PbCdSn2Se4 (C2/m, monoclinic), -1.5% biaxial strain parallel to (010)
functional: HSE06
cell volume per atom: 26.5 Å3/atom

MgCd3S4 (P3m1)
functional: SCAN+rVV10
cell volume per atom: 24.3 Å3/atom